Simulation summary

Nb2VW (P4/mmm)
functional: GGA-PBEsol
theoretical density: 10.96 g/cc
mean nearest-neighbour (NN) spacing: 2.739 angstrom
cell parameter a: 3.175 angstrom
unit cell dimension c: 6.322 angstrom
average W-site bond length (8 nearest neighbors): 2.758 angstrom

W2Sn3S6Se4 (P3m1)
functional: r2SCAN+rVV10
theoretical density: 6.138 g/cc
mean nearest-neighbour (NN) spacing: 2.543 angstrom
cell parameter a: 3.570 angstrom
unit cell dimension c: 30.20 angstrom
average W-site bond length (6 nearest neighbors): 2.526 angstrom

YAu3B2 (P6/mmm)
functional: r²SCAN
theoretical density: 12.52 g/cc
mean nearest-neighbour (NN) spacing: 2.483 angstrom
cell parameter a: 5.731 angstrom
unit cell dimension c: 3.270 angstrom
average Au-site bond length (4 nearest neighbors): 2.326 angstrom

Co6PtGe4 (P3m1)
functional: GGA-PBEsol
theoretical density: 9.979 g/cc
mean nearest-neighbour (NN) spacing: 2.335 angstrom
cell parameter a: 3.938 angstrom
unit cell dimension c: 10.40 angstrom
average Pt-site bond length (11 nearest neighbors): 2.652 angstrom